[ωB97M-V//ωB97X-D3(BJ)] the gas-phase ion-pair formation e⁻ + MoOBr3 → MoBr3⁺ + O⁻ + e⁻ (remark: not checked against measurements): minimum energy thermochemically required for the reaction at 0 K = 13.22 eV